Simulation summary

Crystal	Space group	System	Functional	Remark	Result
non-crystalline HfO2 carrying 6.7 OH per nm² of surface	-	surface Hf atom (bonded to 6 O, and to I of the adsorbate; 3.1 Å below the adsorbate-free surface's top heavy atom) beside intact adsorbed TiI4, 0.84 nm⁻² coverage	HSE06 ΔSCF on r²SCAN+rVV10 geometries	its lab check passed, but had no case like this; one small patch, and a learned potential made the glass; its calibration, in a metal, may not carry over; less sure for a transition metal in a compound	core-level Hf 4f7/2 binding energy (from the vacuum level of the adsorbate-free surface, calibrated to one measured line) 20.89 eV
α-aluminum(III) oxide	-	Cu_{i}-N_{O}, charge 0, C1 symmetry, local vibrational mode: the only one	PBEsol at r²SCAN's lattice	its lab check passed, but had no case like this; may lie within the host's longitudinal optical band	harmonic wavenumber 881 cm-1
alpha-quartz SiO2	P3221	C on Si's site next to interstitial Cu, charge 0, C1 symmetry, local vibrational mode: the highest of 3, mainly a stretch of O-C	r²SCAN	its lab check passed, but had no case like this	harmonic wavenumber 1411 cm-1; harmonic wavenumber (¹³C in place of ¹²C at the defect's C) 1386 cm-1; harmonic wavenumber (¹⁸O in place of ¹⁶O at an O 1.28 Å from the defect's C) 1377 cm-1
amorphous oxide of Ga and Zn in the atomic ratio 1:2	-	Ga atom (bonded to 4 O; 3.63 Å from the defect) at an O vacancy (charge 0; the missing O was bonded to 1 Ga and 3 Zn; nearest metals Ga at 1.4 Å, Zn at 2.0 Å, Zn at 2.4 Å, Zn at 2.5 Å and Ga at 3.4 Å)	r²SCAN	not checked against measurements; a learned potential made the glass; includes a lasting rearrangement of the glass; with the core hole its sign may differ	initial-state Ga 1s binding-energy shift (relative to its element's mean in the defect-free film) 0.09 eV; initial-state Ga 1s binding-energy shift (relative to the same atom without the defect) -0.16 eV
dissociation of adsorbed HCHO into adsorbed CH2 and O on PF3-precovered Mo(110) (3.6 PF3 per nm²)	-	lateral cell area: 1.12 nm²	rev-vdW-DF2	-	C-O distance in the transition state (breaking bond) 1.92 Å; magnitude of the transition state's imaginary frequency (rigid slab) 476 cm-1; net Bader charge on the adsorbate in the transition state -1.19 e; zero-point correction to the forward barrier -0.07 eV
amorphous multicomponent oxide with In, Ga and Zn cations in a mole ratio of 1:4:1	-	In atom (bonded to 5 O; 3.64 Å from the defect) at an O vacancy (charge 0; the missing O was bonded to 2 Ga; nearest metals Ga at 1.7 Å, Ga at 1.7 Å, Zn at 2.7 Å, Ga at 2.9 Å and Zn at 3.1 Å)	LAK on r²SCAN geometries	such values missed their lab check, which had only other elements; a learned potential made the glass	quadrupole coupling C_Q of ¹¹⁵In 125 MHz
intermediate in the gas-phase ligand metathesis Rh(C2H5)2Cl + Zn(C2H5)2 → Rh(C2H5)3 + Zn(C2H5)Cl	-	singlet, not on the pathway, new bonds present alongside those to be cleaved	ωB97X-D3(BJ)	-	Rh-Cl distance (bond that the reaction breaks) 2.34 Å; Rh-Cl Mayer bond order (bond that the reaction breaks) 0.67; Zn-C distance (bond that the reaction breaks) 2.11 Å; Zn-C Mayer bond order (bond that the reaction breaks) 0.64; Rh-C distance (bond that the reaction forms) 2.34 Å; Rh-C Mayer bond order (bond that the reaction forms) 0.31
aqueous conversion of [Mo(C6H4O2)(OH)2(H2O)2] (distorted octahedral, triplet, ligand bound by 2 phenolic O) to [MoO(C6H4O2)(H2O)3] (octahedral, singlet, ligand bound by 2 phenolic O)	-	balanced by liquid water; ligand, in any protonation state: catecholate	r²SCAN-D4/SMD//B3LYP-D4 with no outer waters	not checked against measurements	standard Gibbs energy change at 25 °C 45.3 kJ/mol
diffusion of the pair of substitutional In and a vacancy on Ni sites along the Σ5 (310)[001] symmetric tilt grain boundary in CsCl-type NiAl	-	-	RPBE	not checked against measurements	segregation energy from the same defect in bulk NiAl (negative if bound) -2.45 eV
H-saturated Si(100)-2×1 (two H per dimer, one on each Si)	-	reaction Si-H* + PO(OMe)3 → Si-PO(OMe)2* + MeOH (ligand exchange on a hydrogen-ended surface), lateral cell size 1.18 nm²	RPBE//r²SCAN+rVV10	not checked against measurements	activation barrier (from the adsorbed state) 2.77 eV; transition-state energy (relative to the separated reactants) 3.21 eV; reverse barrier (from the adsorbed products) 2.31 eV; overall barrier (largest rise from any state to a later one, desorption included) 3.21 eV
adsorbate-free Cu (111) facet	-	surface Cu atom (bonded to 9 Cu, and to O of the adsorbate; 0.1 Å above the adsorbate-free surface's top heavy atom; one of 3 alike) beside intact adsorbed HO2, 1.14 nm⁻² coverage	PBEsol ΔSCF on r²SCAN+rVV10 geometries	at best metastable, as a reacted form is lower	core-level Cu 2p3/2 binding energy (from the Fermi level, calibrated to one measured line) 932.45 eV; core-level Cu 2p3/2 binding-energy shift (relative to the substrate's own line) -0.37 eV
zinc monoxide	P63mc, No. 186	wurtzite-type, equal biaxial tensile strain parallel to (11-20), out-of-plane lattice parameter optimized	r²SCAN	-	in-plane normal stress (along [0001], at the highest stress, positive in tension) 24.6 GPa; in-plane normal stress (perpendicular to [0001] in the plane, at the highest stress, positive in tension) 25.4 GPa; shortest Zn-O distance (among the unstrained crystal's neighbours, at the highest stress) 2.03 Å; longest Zn-O distance (among the unstrained crystal's neighbours, at the highest stress) 2.24 Å
LaAlO3 (amorphous)	-	reaction La-O + HCl → La-Cl + H-O of one molecule with one La-O bond, lowest obtained in a survey of bonds of the same type	r²SCAN+rVV10	this method missed its lab check on reaction energies; a learned potential made the glass; the search is unsure in glasses with a metal	reaction energy (from the free gas and the empty glass, negative if favourable) -1.58 eV
the reaction Rh(C2H4)2(acac)* → Rh(CH3C(O)CHC(CH2)O)(C2H4)2* + H* on Rh(211) precovered with 1.7 acac per nm²	-	1.78 nm² cell, acac: acetylacetonate	harmonic transition-state theory on optB88-vdW//rev-vdW-DF2	the same calculation in rev-vdW-DF2 missed its lab check on clean surfaces' barriers; may be too fast, as any rise to the separated fragments isn't counted	log10 of the forward rate constant in s⁻¹ (200 °C) 5.8; log10 of the forward rate constant in s⁻¹ (300 °C) 7.1; log10 of the forward rate constant in s⁻¹ (400 °C) 8.0
clean (010) face of orthorhombic NiSi (Pnma, shortest axis b)	-	C atom (bonded to 3 H and N; one of 4 alike) of intact adsorbed W(NtBu)2(NMe2)2, 0.44 nm⁻² coverage	r²SCAN on r²SCAN+rVV10 geometries	the thin slab distorts; the surface is metastable, as it has a lower form; partly dissociated, with a bond stretched by over 18%	Bader charge of C (ground state) 0.34 e; Bader charge of C (with the core hole, counting its charge) -0.80 e; adsorbate's gain of Bader electrons with the core hole (which overstates the charge transfer) 0.52; range of the initial-state C 1s shifts over the like atoms (highest less lowest) 0.16 eV
gas-phase protolysis Ti(CH3)2Cp2 + HCOOH → Ti(HCOO)(CH3)2Cp + CpH	-	-	ωB97M-V//ωB97X-D3(BJ)	this method missed its lab check on transition metals' reaction enthalpies	reaction enthalpy at 298 K -5.9 kJ/mol; Gibbs energy of reaction at 100 °C and 1 bar -14.7 kJ/mol; Gibbs energy of reaction at 200 °C and 1 bar -17.1 kJ/mol; Gibbs energy of reaction at 300 °C and 1 bar -19.5 kJ/mol; Gibbs energy of reaction at 400 °C and 1 bar -21.9 kJ/mol
technetium-doped 2H-MoSe2 (P63/mmc) at a doping level of 6.7×10²⁰ atoms/cm³ (4.17% Mo-site substitution)	-	layered bulk, q = 0 dopants in a periodic supercell, cell fixed at the host r2SCAN+rVV10 lattice, dopant site mm2, spin-orbit coupling not included	TASK on r²SCAN+rVV10 geometries	not checked against measurements; another form is close in energy, and other methods may prefer it	computed mean energy of the majority-spin impurity band in the gap (above the valence band edge) 0.75 eV; computed bottom of the majority-spin impurity band in the gap (above the valence band edge) 0.60 eV; computed top of the majority-spin impurity band in the gap (above the valence band edge) 0.82 eV; filling of the majority-spin impurity band in the gap 100 %; share on Tc of the majority-spin impurity band in the gap 29 %; share on Tc's neighbors of the majority-spin impurity band in the gap 14 %
HfO2 (amorphous) on WS2 (monolayer)	-	O atom (bonded to 3 Hf at 2.00 to 2.18 Å; 2.4 Å from the defect's centre; 4.1 Å into the amorphous HfO2 from the interface) at an O vacancy (charge +1; spin moment 1 μB; 3.2 Å into the amorphous HfO2 from the interface) in a stack	PBEsol ΔSCF on HSE06+D3(BJ) geometries	atoms' shifts narrowly missed their lab check; one small model of the interface	initial-state part of the O 1s shift (relative to the same atom without the defect) 0.51 eV; final-state (screening) part of the O 1s shift (relative to the same atom without the defect) -0.11 eV
a-SiO2 on a-InGaZnO4 (model 2)	-	In atom (bonded to 5 O at 2.08 to 2.17 Å; 5.2 Å from the defect's centre; 1.2 Å into the amorphous InGaZnO4 from the interface) at an O vacancy with added H (charge +3; 2.4 Å into the amorphous InGaZnO4 from the interface) in a stack	HSE06 ΔSCF	atoms' shifts narrowly missed their lab check; one small model of the interface; includes a wider rearrangement of the stack; an unsure alignment; atoms move off their sites; the passivant doesn't stay bonded at the defect	core-level In 3d binding-energy shift (relative to the mean line inside the amorphous InGaZnO4 without the defect) 0.54 eV
ordered Hf0.5Zr0.5O2	Pc, No. 7	V_{O}-V_{O}, Hf2Zr1-coordinated O site (⟨d⟩ 2.11 Å) and Hf2Zr2-coordinated O site (⟨d⟩ 2.19 Å), net magnetization 1 μB at charge +3, 0 μB at charge +2, charge +3 in a metastable form	HSE	one charge is never the lowest (negative U); the pair isn't bound at some charges; such values missed their lab check	relaxation energy (charge +3, from the geometry of charge +2) 1.00 eV; Huang Rhys factor (charge +3, from the geometry of charge +2) 29; effective phonon energy (charge +3, along the +3/+2 configuration coordinate) 28 meV; relaxation energy (charge +2, from the geometry of charge +3) 0.97 eV; Huang Rhys factor (charge +2, from the geometry of charge +3) 27; effective phonon energy (charge +2, along the +3/+2 configuration coordinate) 29 meV
NO adsorbed on GaN(0001), with NH2 on three in four of the top Ga atoms and NH3 on the rest	-	coverage 0.95 per nm², intact	r²SCAN+rVV10	the slab has an unscreened polarization field	shortest hydrogen bond (N-H···N, from the surface's H to the acceptor) 2.36 Å; largest change in N-O bond length on adsorption 0.009 Å
single In atom on unsupported pristine single-layer graphene at 6% equibiaxial tensile strain	-	as-landed position, N_sheet = 72 with PBC	r²SCAN+rVV10	-	work function (on the atom's side) 3.69 eV
Hf2Si2O5N2 (amorphous)	-	reaction Si-O + NH3 → Si-NH2 + H-O of one molecule with one Si-O bond, single Si–O bond (1.59 Å) selected for a low-lying transition state, with the Si under attack coordinated by 3 O + 1 N and the leaving O coordinated by 1 Si + 1 Hf, angle to the bond 132°	PBE0-D3(BJ) on r²SCAN+rVV10 geometries	barely checked against measurements; a learned potential made the glass; other bonds change too; probably about 0.2 eV too low, to judge by coupled cluster on molecules; the search is unsure in glasses with a metal; the highest of 3 saddles	transition-state energy (relative to the free gas and the empty glass) 0.43 eV
amorphous oxide of In and Ga in the atomic ratio 1:5	-	In atom (with a share of the trapped electrons; neighbours O at 2.11, 2.15, 2.17 and 2.32 Å; nearest metal Ga at 2.62 Å; 2.23 Å from the defect) at an O vacancy (charge 0; the missing O was bonded to 2 In and 2 Ga; nearest metals Ga at 1.0 Å, Ga at 2.2 Å, In at 2.2 Å, In at 2.8 Å and Ga at 3.2 Å)	r²SCAN	not checked against measurements; a learned potential made the glass; with the core hole its sign may differ	initial-state In 1s binding-energy shift (relative to its element's mean in the defect-free film) -0.16 eV; initial-state In 1s binding-energy shift (relative to the same atom without the defect) -0.07 eV
amorphous multicomponent oxide with In, Ga and Zn cations in a mole ratio of 2:1:2	-	O atom (neighbours Zn at 1.88 Å (which has 4 O), Zn at 1.93 Å (3 O), In at 2.03 Å (5 O); 2.92 Å from the defect) at an O vacancy holding one H (charge -1; as H on metal; the missing O was bonded to 2 In and 2 Zn; nearest metals In at 2.0 Å, Zn at 2.0 Å, In at 2.1 Å, Zn at 2.3 Å and Ga at 3.4 Å)	r²SCAN ΔSCF	not checked against measurements; a learned potential made the glass; it may ionize in a larger cell; metals trap two of the electrons, and in HSE06 such forms are almost never as stable as charge +1; without the cell's charged background, about 0.2 eV higher per unit of positive charge	core-level O 1s binding-energy shift (relative to its element's mean in the defect-free film) -0.74 eV
CHCHC* dissociation into CHC* and CH* on the Si/Ti-terminated Ti5Si3(0001) surface	-	-	r²SCAN+rVV10//rev-vdW-DF2	the same calculation in rev-vdW-DF2 missed its lab check; run without spin, with rev-vdW-DF2's change with spin added; the program warned about an electronic state	activation barrier from the adsorbed reactant 1.28 eV
dititanium nitride	P42/mnm, No. 136	point defect Na_{Ti}	r²SCAN	-	magnetic moment of Na 0 μB; relaxation volume 4.3 Å³; shortest Na-N distance 2.15 Å
an N vacancy near the interface of Si3N4 on the polar faces of GaN	-	5.1 Å into the amorphous Si3N4 from interface 1, the Ga face, (0001), of GaN against Si3N4	TASK	one site in one model; a metastable level in HSE06; the glass itself may hold the carrier; includes a wider rearrangement of the stack; the carrier is trapped on other atoms nearby; its rebonding leaves an atom further out short of a bond; the same calculation in HSE06 missed its lab check	transition level above valence band of GaN (+3/+2) 0.85 eV
trinickel silicide	Pm-3m, No. 221	I bound to the Si vacancy, I neighboring 12 Ni, incl. Si vacancy formation, μ_I from I2(g), μ_Si from pure Si	r²SCAN+rVV10 on rescaled r²SCAN geometries	not checked against measurements	solution energy (without zero-point energy) 4.45 eV; solution energy (with zero-point energy from r2SCAN) 4.47 eV
aqueous [Zn(C2H8N2)3]²⁺	-	octahedral, singlet, ligand bound by 6 amine N; ligand, in any protonation state: ethylenediamine	ωB97M-V/SMD//B3LYP-D4 with no outer waters	-	Wiberg bond order from Zn to the ligand's amine N 0.12
cleavage of SiH3N(CH3)2* into SiH2N(CH3)2* + H* on a NiSi2(111) slab terminated by Si and pre-covered by 1.7 PF3 per nm²	-	lateral cell area: 1.15 nm²	RPBE//rev-vdW-DF2	an adsorbed state may be short-lived; the barrier may be too high, as the path starts above the reactants' lowest state; the saddle has no imaginary mode on a rigid slab	activation barrier from the adsorbed reactant 0.50 eV
O2(ads) → 2 O(ads) on the Ru(10-15) surface with a preadsorbed dmbd coverage of 1.2 nm⁻²	-	1.69 nm² cell, dmbd: 2,3-dimethylbutadiene	RPBE//rev-vdW-DF2	an adsorbed state may be short-lived; it may split as it lands	activation barrier from the adsorbed reactant 0.01 eV